First-principles data

## caesium lead bromide (CsPbBr₃) [R3̄c, rhombohedral], substitutional Ga impurity at the Pb site, substitution level 1/6
r²SCAN+rVV10 results
remark: doubtful: the moment doesn't fit the electron count, so bands are partly filled on this k-mesh
M_tot per cell: 0.778 Bohr magnetons
largest single-site spin moment (m_max): 0.259 Bohr magnetons

## LaTiNbO6 [C2], F substituting for O (site 2 of 6), 1 in 24
DFT (PBEsol) results
M_tot per cell: 1 Bohr magnetons
largest single-site spin moment (m_max): 0.269 Bohr magnetons

## SnCuCoTi [F4̄3m, cubic], substitutional As impurity at the Sn site, substitution level 1/8
GAM results
remark: doubtful
M_tot per cell: 1 Bohr magnetons

## CuAgK₂Te₂ [P6̄m2, hexagonal], substitutional Pb impurity at the Ag site, substitution level 1/4
DFT-LDA results
remark: doubtful: the moment doesn't fit the electron count, so bands are partly filled on this k-mesh
M_tot per cell: 0.552 Bohr magnetons
largest single-site spin moment (m_max): 0.307 Bohr magnetons

## epsilon-molybdic anhydride, substitutional Si impurity at the Mo site, substitution level 1/8
TM results
M_tot per cell: 1.999 Bohr magnetons
largest single-site spin moment (m_max): 1.009 Bohr magnetons

## lithium permanganate (LiMnO₄) [Cmcm, orthorhombic], neutral Mn on the Li site, supercell size: 48 atoms
PBEsol+SOC results
remark: doubtful: the moment doesn't fit the electron count, so bands are partly filled on this k-mesh
M_tot per cell: 5.317 Bohr magnetons
largest single-site spin moment (m_max): 3.433 Bohr magnetons
max. abs. orbital moment on a single atom: 0.009 Bohr magnetons

## RhHgF₆ [R3̄, rhombohedral], neutral Hg self-interstitial, supercell size: 32 atoms
r2SCAN meta-GGA results
M_tot per cell: 2 Bohr magnetons
largest single-site spin moment (m_max): 0.374 Bohr magnetons

## BaI₂O₆ [C2/c, monoclinic], substitutional N impurity at the O site (site 3 of 3), substitution level 1/24
r²SCAN+D4 results
M_tot per cell: 1 Bohr magnetons
largest single-site spin moment (m_max): 0.684 Bohr magnetons

## 1T-hafnium(IV) sulfide, substitutional Cr impurity at the Hf site, substitution level 1/9
DFT-LDA results
remark: doubtful: the moment doesn't fit the electron count, so bands are partly filled on this k-mesh
M_tot per cell: 2.47 Bohr magnetons
largest single-site spin moment (m_max): 2.356 Bohr magnetons

## AlGa₄AsSb₄ [Imm2, orthorhombic], neutral Al on the Sb site (site 1 of 4), supercell size: 30 atoms
SOGGA results
remark: doubtful
M_tot per cell: 0.212 Bohr magnetons
largest single-site spin moment (m_max): 0.015 Bohr magnetons

## Co₃Cr [Pm3̄m, cubic], substitutional Nb impurity at the Cr site, substitution level 1/8
DFT-LDA results
remark: doubtful
M_tot per cell: 0.119 Bohr magnetons

## Al₃Sc₅N₈ [P4̄, tetragonal], neutral vacant Sc site (site 2 of 4), supercell size: 32 atoms
r²SCAN+D3(BJ) results
M_tot per cell: 1 Bohr magnetons
largest single-site spin moment (m_max): 0.184 Bohr magnetons